DFT results

We ran r²SCAN+rVV10 with dielectric-dependent hybrid r²SCAN band edges on I-42d CuInS2(110) on F-43m AlAs(110) (remark: this method missed its lab check) and found that its CBM of CuInS2 relative to AlAs is -0.95 eV.
We ran r²SCAN on V5Si3 on Ga2AsSb(110) and found that its interfacial energy γ is 1.40 J m-2.
When cubic YZn(110) on hexagonal NbAu2(10-11) is calculated with r²SCAN+rVV10, the work of separation is 3.24 J m-2, the shortest distance across the interface is 2.53 Å and the ΔΦ (YZn relative to NbAu2) is -1.19 eV.
We ran r²SCAN+rVV10 on Ir(111) on SiC(110) (zinc blende structure) (remark: this method failed its lab check) and found that its work of separation is 3.69 J m-2, its Wad (capped at 2γ_metal) is 3.69 J m-2 and its wetting angle θ is 74 degrees.
When crystalline W3Mo on top of a-HfO2, with 7 O/nm² at the interface is calculated with r²SCAN (remark: a learned potential made the glass; this method failed its lab check), the effective work function is 4.078 eV.
When tetragonal LaOF(100) on monoclinic LaTaO4(100) is calculated with r²SCAN+rVV10, the work of separation is 2.06 J m-2, the shortest distance across the interface is 2.35 Å and the interface dipole potential step ΔV is -1.15 eV.
We ran r²SCAN+rVV10 on cubic GaSb(110) on top of cubic CdSe(110) and found that its VBM of GaSb relative to CdSe is 1.33 eV.
We ran r²SCAN+rVV10 on orthorhombic Pd3B(110) on cubic NaBr(100) (remark: this method failed a lab check: work of separation) and found that its work of separation is 0.65 J m-2.
When ZnO(000-1) contacted by ScSb is calculated with r²SCAN with HSE06 band edges (remark: this method failed its lab check), the ΦBn is -0.04 eV and the ΦBp is 2.54 eV.
When Si(110) contacted by RhO2 is calculated with r²SCAN with HSE06 band edges (remark: this method failed its lab check), the ΦBn is 0.68 eV and the ΦBp is 0.44 eV.
When zircon-type TbPO4(100) on zircon-type HfSiO4(100) is calculated with r²SCAN+rVV10, the work of separation is 2.23 J m-2, the shortest distance across the interface is 2.20 Å and the interface dipole potential step ΔV is -0.46 eV.
We ran r²SCAN+rVV10 with HSE06 band edges on hexagonal NiSb(10-10) on top of hexagonal BeO(10-10) (remark: this method failed a lab check: a barrier's change between two metals on one substrate) and found that its ΦBn is 5.80 eV and its ΦBp is 3.80 eV.